- TaWMoP3 (P3m1): DFT (LDA) (remark: doubtful: the k-mesh, or the interpolation on it, may be too coarse) density of states N(E) averaged over approximately E_F ± 0.2 eV 0.443 states/eV per atom
- tetragonal TaHfC2 (P4/mmm, No. 123): DFT (PBE) density of states N(E) averaged over approximately E_F ± 0.2 eV 0.271 states/eV per atom, average v_F 7.909 10⁵ m/s, free-carrier plasma energy averaged over all directions 6.513 eV, intraband plasma frequency ω_p (E ∥ ab) 6.366 eV, c-axis unscreened plasma energy 6.797 eV, orientation-averaged ρλ product 9.873 10⁻¹⁶ Ω m²
- VSe2, two-dimensional (2D) nanosheet: DFT (r2SCAN) density of states N(E) averaged over approximately E_F ± 0.2 eV 0.443 states/eV per atom, spin polarisation of the electronic states near the Fermi level 77.96 %, maximum site-projected spin moment 1.280 μ_B
- Si2CGe (P-4m2), -2% uniaxial strain along [100]: DFT (PBEsol) density of states N(E) averaged over approximately E_F ± 0.2 eV 0.176 states/eV per atom
- orthorhombic AgInBi2 (Immm, No. 71), biaxially strained by +2% in the (001) plane, cell otherwise fixed: DFT (PBE) density of states N(E) averaged over approximately E_F ± 0.2 eV 0.520 states/eV per atom, average v_F 8.118 10⁵ m/s, avg. in-plane stress (+ = tension) 1.900 GPa
- trigonal Ni2In3 (P-3m1, No. 164): SCAN density of states N(E) averaged over approximately E_F ± 0.2 eV 0.306 states/eV per atom
- cubic NbN (Fm-3m, No. 225), under 4.5 GPa pressure: DFT (PBE) density of states N(E) averaged over approximately E_F ± 0.2 eV 0.487 states/eV per atom, average v_F 8.308 10⁵ m/s
- bcc Nb: DFT (PBEsol) density of states N(E) averaged over approximately E_F ± 0.2 eV 1.488 states/eV per atom, average v_F 5.718 10⁵ m/s
- monoclinic Ta3Ge4Si2 (C2, No. 5): DFT (r2SCAN) density of states N(E) averaged over approximately E_F ± 0.2 eV 0.360 states/eV per atom
- orthorhombic Li2VSe2 (Fmm2, No. 42): PW91 density of states N(E) averaged over approximately E_F ± 0.2 eV 0.507 states/eV per atom, spin polarisation of the electronic states near the Fermi level 99.91 %, maximum site-projected spin moment 2.912 μ_B
- LuPtNiSi2 (I4mm): revPBE density of states N(E) averaged over approximately E_F ± 0.2 eV 0.433 states/eV per atom
- Re2Si (P63/mmc), on the lattice of Fe2Si: DFT (r2SCAN) density of states N(E) averaged over approximately E_F ± 0.2 eV 0.799 states/eV per atom
- orthorhombic ordered TiSi0.5Ge0.5 (Pmmm, No. 47): DFT (PBE) density of states N(E) averaged over approximately E_F ± 0.2 eV 0.586 states/eV per atom, average v_F 3.824 10⁵ m/s
- tetragonal Ag3Al5 (P4/mmm, No. 123), ε_biax = +2% in the (001) plane: DFT (LDA) density of states N(E) averaged over approximately E_F ± 0.2 eV 0.344 states/eV per atom
- TiCu (P4/nmm), -4.5% biaxial strain in the (001) plane: WC density of states N(E) averaged over approximately E_F ± 0.2 eV 0.547 states/eV per atom, average v_F 4.417 10⁵ m/s
- tetragonal InSb (P4/mmm, No. 123), under 1.5 GPa pressure: DFT (PBE) density of states N(E) averaged over approximately E_F ± 0.2 eV 0.533 states/eV per atom, average v_F 10.86 10⁵ m/s
- ordered TiS1.5Se0.5, two-dimensional (2D) nanosheet: DFT (PBE) (remark: doubtful) density of states N(E) averaged over approximately E_F ± 0.2 eV 0.158 states/eV per atom
- rhombohedral MgFeO2 (R-3m, No. 166), uniaxially strained by +1% along [1-100]: optB86b-vdW density of states N(E) averaged over approximately E_F ± 0.2 eV 0.461 states/eV per atom, average v_F 1.915 10⁵ m/s, spin polarisation of the electronic states near the Fermi level -100 %, maximum site-projected spin moment 3.549 μ_B
- fcc Pt: LDA+SOC density of states N(E) averaged over approximately E_F ± 0.2 eV 1.533 states/eV per atom, average v_F 4.228 10⁵ m/s
- rhombohedral TiV2Si2C5 (R3m, No. 160), constrained to the TiMo2Si2C5 lattice: DFT (PBE) density of states N(E) averaged over approximately E_F ± 0.2 eV 0.485 states/eV per atom, spin polarisation of the electronic states near the Fermi level 12.85 %, maximum site-projected spin moment 0.214 μ_B
- rhombohedral Ti2NbTa2C5 (R3m, No. 160), uniaxially strained by -1.5% along [0001]: DFT (r2SCAN) density of states N(E) averaged over approximately E_F ± 0.2 eV 0.308 states/eV per atom, E_strained − E_unstrained 3.817 meV/atom, uniaxial stress (tension positive) -7.354 GPa
- ordered TiTe1.5S0.5, two-dimensional (2D) nanosheet, -3% in-plane biaxial strain: DFT (r2SCAN) density of states N(E) averaged over approximately E_F ± 0.2 eV 0.576 states/eV per atom
- tetragonal Ni5Mg4Ga (P4/m, No. 83): DFT (PBE) density of states N(E) averaged over approximately E_F ± 0.2 eV 0.604 states/eV per atom
- cubic AuTl3 (Pm-3n, No. 223): DFT (PBE) (remark: doubtful) density of states N(E) averaged over approximately E_F ± 0.2 eV 0.394 states/eV per atom
- Cd3GeSSe2Te, two-dimensional (2D) nanosheet: DFT (PBE) density of states N(E) averaged over approximately E_F ± 0.2 eV 0.196 states/eV per atom
- hexagonal ordered Ta0.5Nb0.5P (P-6m2, No. 187): DFT (PBE) density of states N(E) averaged over approximately E_F ± 0.2 eV 0.609 states/eV per atom, average v_F 3.470 10⁵ m/s
- hexagonal ScNbN2Cl2 (P-6m2, No. 187): rSCAN density of states N(E) averaged over approximately E_F ± 0.2 eV 0.768 states/eV per atom
- C54 TiSi2 (Fddd, No. 70), uniaxially strained by +2% along [001]: DFT (PBE) density of states N(E) averaged over approximately E_F ± 0.2 eV 0.388 states/eV per atom, uniaxial stress (tension positive) 7.182 GPa
- monoclinic ordered Zr0.25Ti0.75Si0.75Ge0.25 (Pm, No. 6): DFT (PBE) density of states N(E) averaged over approximately E_F ± 0.2 eV 0.309 states/eV per atom
- HfCoGa (P-62m), -3% biaxial strain in the (10-10) plane: optB88-vdW density of states N(E) averaged over approximately E_F ± 0.2 eV 0.707 states/eV per atom, E_strained − E_unstrained 24.21 meV/atom, avg. in-plane stress (+ = tension) -8.937 GPa
- rhombohedral CuGaAsCl (R3m, No. 160): r2SCAN+D3(BJ) (remark: doubtful) density of states N(E) averaged over approximately E_F ± 0.2 eV 0.414 states/eV per atom
- cubic Cr6Cu2CN (Fm-3m, No. 225), ε_biax = +2.4% in the (111) plane: DFT (LDA) density of states N(E) averaged over approximately E_F ± 0.2 eV 1.349 states/eV per atom